Computed values

Crystal; Symmetry; Case; Theory; Remark; Result
p-OSG (SiCOH) with 2 CH3 per 3 Si (cell composition Si27C18O45H54); -; reaction Si-O + H2S → Si-SH + H-O of one molecule with one Si-O bond, single typical site: bond length 1.63 Å, Si under attack with 3 O and 1 C neighbors, departing O with 2 Si neighbors and a bond angle of 143°; PBE0-D3(BJ) on r2SCAN+rVV10 geometries; "barely checked against measurements; the glass is a bond-switching model; probably about 0.2 eV too low, to judge by coupled cluster on molecules"; "relative TS energy ΔE_TS (w.r.t. the gas-phase reactant and guest-free glass) 1.95 eV; E_a (from the molecule's lowest state next to the bond) 2.33 eV"
α-AlF3(01-12) at its sixfold site; -; ligand transfer F* + Si(CH3)3(NMe2) → NMe2* + SiF(CH3)3, which hands NMe2 to a top Al atom (originally bonded to 6 F), 1.92 nm² cell; r2SCAN+rVV10; "this method missed its lab check on barriers; a higher saddle may lie on the way; the barrier may be largely the molecule's release from another site"; "activation energy E_a, referenced to the adsorbed state 1.07 eV; energy of the transition state relative to the isolated reactants -0.49 eV; energy barrier of the back reaction from the adsorbed products 0.93 eV; largest cumulative energy rise from any state to a later one on the reaction and desorption pathway 1.77 eV"
wurtzite gallium(III) nitride; P63mc; Mg(Ga)-Fe(Ga) associate, charge 0, spin 2, about Cs symmetry, nucleus: N with 1 Fe at 1.93 Å and 3 Ga at 1.96 to 1.98 Å, 1.93 Å from the atom with the most spin; r2SCAN on HSE06 geometries; -; Voronoi spin population of the atom 0.143 electrons
acidic Mo–O hydrolysis (cluster: MoO2(OH)-OMoO2OH, model for: MoO3, etchant: aq. H3O⁺); -; hydrolysis route, +1 explicit H2O, 1 M etchant; ωB97M-V/SMD//B3LYP-D4; "this method missed its lab check; includes the metal's uptake of water; the metal may hold too few waters; with so few waters the separated reactants lie too high, so the etchant seems too reactive; forms with a further bridge, which can be much lower, were left out"; "ΔG of the reactant complex vs. separated reactants (25 °C) 10.3 kJ/mol; Gibbs free energy of the product complex relative to the separated reactants at 25 °C 54.1 kJ/mol"
HZO; Pc; Sc(Hf)-Al(Zr) associate, polar o-phase, (001) planes stacked Hf/Zr/Hf/Zr, q = -1, spin state S = 1/2, local symmetry ~C1; DD-PBE0 on HSE06 geometries; this charge is never the stable one; "total aluminum spin population -0.01 electrons; total hafnium spin population 0.00 electrons; total oxygen spin population 1.03 electrons; total scandium spin population -0.01 electrons; total zirconium spin population -0.01 electrons"
aqueous Si(CH2OH)(OH)2-OSiH3; -; before any attack on the bond shown by the dash; ωB97M-V/SMD//B3LYP-D4; -; "Wiberg index of the scissile Si–O bond to the leaving group 0.73; central Si atomic charge (IAO) 1.86 e; q_IAO(leaving O) -1.02 e; orbital energy of the HOMO -10.591 eV; lowest virtual orbital energy ε_L (possibly a diffuse state) 0.742 eV"
zinc-blende GaP; F-43m; O on P's site next to a vacancy of Ga, charge 0, spin 1, about C3v symmetry, nucleus: P with 4 Ga at 2.36 to 2.39 Å, 3.93 Å from the atom with the most spin, mean of 6 alike; HSE06; the isotropic part lacks core polarization; "isotropic hfcc a(³¹P) 13.7 MHz; b(³¹P) (A∥ = a + 2b) 7.87 MHz"
the aqueous equilibrium [Co(C3H4N2)(H2O)5]³⁺ + C3H4N2 ⇌ [Co(C3H4N2)2(H2O)4]³⁺ + H2O; -; ligand, in any protonation state: pyrazole; PBE0-D3(BJ)/SMD//B3LYP-D4 with no outer waters; "the same calculation in ωB97M-V/SMD missed its lab check; the method's mean absolute error on like measurements is 10.0 log units"; log₁₀ K_bind (25 °C) 7.9
Pt substituted at the Ti position in non-crystalline Ti35Al15N50; -; site-averaged; r2SCAN; "not checked against measurements; a learned potential made the glass; sites were chosen for an easy hop of the host's atom"; hopping barrier to a neighbouring vacant Ti site 1.18 eV
ligand redistribution YCl3(g) + Al(C2H5)3(g) → Y(C2H5)Cl2(g) + Al(C2H5)2Cl(g); -; -; collision-limit rate theory on ωB97M-V//ωB97X-D3(BJ); "not checked against measurements; no saddle was found, and the real rate may be far lower; the pair may be trapped as a complex"; "log10 of an upper limit on the rate constant (cm³ molecule⁻¹ s⁻¹) at 100 °C in the high-pressure limit -15.6; log10 of an upper limit on the rate constant (cm³ molecule⁻¹ s⁻¹) at 200 °C in the high-pressure limit -14.1; log10 of an upper limit on the rate constant (cm³ molecule⁻¹ s⁻¹) at 300 °C in the high-pressure limit -13.1; log10 of an upper limit on the rate constant (cm³ molecule⁻¹ s⁻¹) at 400 °C in the high-pressure limit -12.4"
4H-silicon carbide; P63mc; Al(C) defect, at the h site of C, total magnetic moment 2 μ_B for q = +1 and 1 μ_B for q = 0; HSE06; "the same atoms are lower as another defect; the spin is unsure; such values missed their lab check"; "ΔE_rel at q = +1, initial geometry q = 0 0.37 eV; electron–phonon coupling strength (Huang–Rhys factor) in charge state +1, from the geometry of charge state 0 5.8; effective harmonic phonon energy of the q = +1 potential energy curve in the +1/0 configuration coordinate diagram 56 meV; ΔE_rel at q = 0, initial geometry q = +1 0.38 eV; electron–phonon coupling strength (Huang–Rhys factor) in charge state 0, from the geometry of charge state +1 5.7; effective harmonic phonon energy of the q = 0 potential energy curve in the +1/0 configuration coordinate diagram 59 meV"
amorphous In-Ga-Zn-O (In:Ga:Zn = 2:1:2); -; O atom (neighbours Ga at 1.83 Å (which has 4 O), Zn at 1.98 Å (4 O), In at 2.25 Å (5 O)), defect-free quenched configuration #7, spectral broadening 1 eV, measured ZnO peak used as the energy calibration standard; LAK with a full core hole on r2SCAN geometries; "not checked against measurements; a learned potential made the glass"; "absolute height of the 1st of 3 peaks in the oxygen K-edge absorption spectrum 0.90 Mb; cross section at the 2nd of 3 maxima in the O K-edge NEXAFS 1.02 Mb; O K-edge XANES peak cross-section (peak 3 of 3) 0.44 Mb"